DFT results

1. amorphous InGaZnO4 of low density (5.24 g/cm³), O atom (bonded to 1 In, 1 Ga and 2 Zn at 1.87 to 2.19 Å), defect-free, quenched sample 2: r2SCAN with semicore states (remark: such values missed their lab check; a learned potential made the glass) ¹⁷O quadrupolar coupling constant C_Q -2.33 MHz